{"compound": "monoclinic GeN4SiSn", "space_group": "Cm, #8", "method": "PW91", "remark": "doubtful: it includes the strain energy of another functional's geometry", "energy of mixing ΔE_mix (reference states: GeSi2N4 and GeSn2N4, both in space group R3m) [meV per atom]": 60.65}
{"compound": "orthorhombic NbSi4Ti3", "space_group": "Pmmm, #47", "method": "revPBE", "volume [Å^3/atom]": 15.3}
{"compound": "cubic copper diselenide", "space_group": "Pa-3, #205", "system": "S_Se center, S doping level: 6.25%", "method": "GGA-PBE", "electronic DOS in a window of about ±0.4 eV centered on the Fermi energy [states/eV per atom]": 0.563}
{"compound": "CdHgTe3Zn", "system": "(010) slab, ~9 Å thick ({100} of the parent tetragonal lattice)", "method": "GGA-PBE", "a-axis length [angstrom]": 4.572, "cell length b [angstrom]": 19.53, "mean NN distance [angstrom]": 2.731, "separation of the outermost nuclei along the surface normal [angstrom]": 7.390}
{"compound": "tetragonal HfO8Zr3", "space_group": "P-4m2, #115", "system": "neutral Va_O center (site 3 of 4), 48-atom host supercell", "method": "optB88-vdW", "computed largest E_g near the Fermi energy [eV]": 2.698, "computed ε(lowest unoccupied) − ε(highest occupied) [eV]": 1.046}
{"compound": "trigonal S5Se3TiZr3", "space_group": "P3m1, #156", "system": "Cl_S center (site 5 of 5), Cl doping level: 6.67%", "method": "HSE06", "computed largest E_g near the Fermi energy [eV]": 0.579, "computed ε(lowest unoccupied) − ε(highest occupied) [eV]": 0.000}
{"compound": "monoclinic MoS2Te2W", "space_group": "Cm, #8", "system": "atomically thin sheet, 1L", "method": "r2SCAN+D3(BJ)", "mean NN distance [angstrom]": 2.507, "separation of the outermost nuclei along the surface normal [angstrom]": 3.691, "a-axis length [angstrom]": 3.345, "cell length b [angstrom]": 5.776}
{"compound": "Au", "space_group": "Fm-3m", "system": "(111) surface, 7.2 Å film", "method": "WC", "electronic DOS in a window of about ±0.2 eV centered on the Fermi energy [states/eV per atom]": 0.331}
{"compound": "trigonal Be2CCaS", "space_group": "P3m1, #156", "method": "GGA-PBE", "remark": "without LO-TO splitting", "ω_max(Γ) [cm^-1]": 840}
{"compound": "tetragonal Pb2STe", "space_group": "P4/mmm, #123", "method": "GGA-PBEsol", "crystallographic density D_x [g/cm³]": 8.020, "mean NN distance [angstrom]": 3.095, "avg. distance from S to its 6 NNs [angstrom]": 3.097, "avg. distance from Te to its 6 NNs [angstrom]": 3.097}
{"compound": "MoF3", "space_group": "R-3c", "system": "Mn substituting for Mo, 1 in 8", "method": "GGA-PBEsol", "total spin magnetic moment of the cell [μB]": 3}
{"compound": "germanium telluride", "system": "(11-20) slab, ≈8 Å thick, Ge → Cd substitution at the outermost Ge sites", "method": "LDA (VWN)", "computed minimum direct band gap [eV]": 0.820}